According to optB88-vdW//rev-vdW-DF2, the splitting of surface-bound HI into hydrogen and iodine adatoms on the (0001) face of ruthenium already carrying 2.0 CH<sub>2</sub>CHCHCH<sub>2</sub> per square nanometer (periodic surface cell of 1.02 square nanometres) (remark: the same calculation in rev-vdW-DF2 missed its lab check on clean surfaces' barriers; the clean surface's value is doubtful) has an energy of the transition state less that on the clean surface, both relative to the gas of 0.25 eV.
According to PBEsol on rescaled r2SCAN geometries, the Ru_Cu + C_i defect complex in Al<sub>2</sub>Cu [I4/mcm, No. 140] (θ-phase, 96 lattice sites per supercell, pair distance 3.92 Å, sharing 1 host neighbour, C sitting next to 4 Al atoms) (remark: not checked against measurements; may not be converged with the k-mesh) has a binding energy (positive if they attract) of 0.065 eV.
At the DFT-PBEsol level, the band of the Si-N stretch of NH2 bonded to Si (the lower in wavenumber of 2 such; 2 modes per cell) at the reacting site after the step N-H* + SiMe3(NMe2) → N-SiMe3* + HNMe2 on a-Si<sub>3</sub>N<sub>4</sub> surface (4.3 NH<sub>2</sub> nm⁻², 4.3 NH nm⁻²) (slab model with a cell area of 1.2 nm²) (remark: not checked against measurements; one small patch, and a learned potential made the glass; the product may have lower forms) shows an infrared intensity (per cell, field normal to the surface) of 3.7 km/mol.
According to r2SCAN ΔSCF on r2SCAN+rVV10 geometries, an F atom (in ClF, which has no bond to the surface; bonded to Cl) of reacted ClF3 (split into ClF (with no bond to the surface), CH3F (with CH3 from the slab, with no bond to the surface) and F (on Si)) on Si(111) surface with each topmost Si atom capped by one CH<sub>3</sub> (adsorbed at a surface density of 0.87 × 10¹⁴ per cm²) (remark: not checked against measurements; other products may be lower) has an initial-state part of the F 1s shift (relative to F bonded to Cl in gaseous ClF3, a mean over 3 such atoms) of -0.67 eV.